transition-state theory on HSE06-D3(BJ)//r2SCAN+rVV10 gives the etch step (*O)2Si(OH)2 + HF(g) + HF(g) → (*O)2SiF(OH) + HF(g) + H2O(g) (HF replacing OH, with a second HF as the proton's relay) on α-quartz SiO₂(0001) with a geminal silanol density of 9.7 × 10^14 OH/cm² (A = 1.44 nm² per surface cell) (remark: r2SCAN+rVV10 missed its lab check on barriers; the products lie above the transition state) a common logarithm of the elementary-step rate constant in s⁻¹ at 25 °C, referenced to the adsorbed state of -4.2, a common logarithm of the elementary-step rate constant in s⁻¹ at 250 °C, referenced to the adsorbed state of 2.7 and a common logarithm of the elementary-step rate constant in s⁻¹ at 600 °C, referenced to the adsorbed state of 6.3.

r2SCAN+rVV10//rev-vdW-DF2 gives Mo((CH₃)₃CN)2Cl₂* → Mo((CH₃)₃CN)Cl₂* + (CH₃)₃CN* on Mo(110) with 11.4 Si nm⁻² preadsorbed (lateral cell area: 1.75 nm²) (remark: the same calculation in rev-vdW-DF2 missed its lab check on clean surfaces' barriers; the barrier may be too high, as the path starts above the reactants' lowest state; the surface itself rearranges; the clean surface was searched harder than the layer) a change in transition-state energy from the clean surface, with both energies relative to the gas of 3.53 eV.

r²SCAN gives the V_O + 2H defect close to the orthorhombic Hf₀.₅Zr₀.₅O₂(100)/amorphous SiO₂ interface (in the amorphous SiO₂, 5.7 Å away from interface 1) (remark: one site in one model; not checked against measurements) a binding energy (positive if bound) relative to 2 separate atoms of interstitial H 2.8 Å into the amorphous SiO2 (Fermi level at the CBM of orthorhombic Hf0.5Zr0.5O2) of 0.74 eV.

RPBE on rescaled r2SCAN geometries predicts that a free-standing 2.94 nm thick (110) film of MoSi2 [I4/mmm] (13 atomic layers, with 5.6 H atoms/nm² adsorbed in an ordered layer on the top face) (remark: not checked against measurements) has a [E(slab + n H) − E(slab) − (n/2) E(H₂)]/n without ZPE of -0.12 eV.

r2SCAN molecular dynamics gives the recoil ejection of Ge from the surface of (100)-oriented Ge slab with a 2×1 reconstruction and every dimer atom singly terminated by H (0 K, 1.28 nm² cell, one trajectory: Ge kicked outward along the normal with 10.96 eV, 4 Ge-Ge bonds to the surface, 2.72 Å below the topmost atom) a Ge kinetic energy perpendicular to the surface at 268.82 fs of 0.37 eV.

HSE predicts that the Ga_Si defect near the interface of Si₃N₄ with the polar faces of GaN (interface 1 between GaN (Ga face, (0001)) and amorphous Si₃N₄, 1.7 Å into the Si₃N₄, 4 N nearest neighbours) (remark: one site in one model; this method missed its lab check) has an isotropic HFCC (14N) of the atom with the largest spin population, charge state 0 of 23.0 MHz.

LAK ΔSCF on r2SCAN geometries gives an O atom (neighbours Ga at 1.95 Å (which has 5 O), In at 2.11 Å (6 O), In at 2.22 Å (6 O), In at 2.26 Å (6 O); 2.74 Å from the defect) at interstitial H (charge -1; as H on metal; nearest metals In at 1.9 Å, In at 1.9 Å, Ga at 2.6 Å, In at 3.2 Å and Ga at 3.3 Å) in amorphous InGaO_x (In/Ga = 2/1) (remark: not checked against measurements; a learned potential made the glass; usually not the lowest form at this charge; includes a lasting rearrangement of the glass; without the cell's charged background, about 0.2 eV higher per unit of positive charge) a core-electron binding energy shift ΔCEBE of O 1s from the O mean in the defect-free film of -0.69 eV.

HSEsol predicts that Ca on Ga's site next to F on O's site in β-Ga2O3 [C2/m] (in its lowest form at each charge) (remark: the supercell may bias an open shell's anisotropy; not checked against measurements) has a lowest principal value of the defect elastic dipole, q = +1, Fermi energy at the valence-band maximum (expansion positive) of 8.1 eV, an intermediate principal value of the elastic dipole tensor (positive = expansive) for charge state +1, Fermi level at the VBM of 13.2 eV and a largest eigenvalue of the defect force-dipole tensor at charge +1, with the Fermi level at the valence band edge (positive when the defect expands the lattice) of 16.9 eV.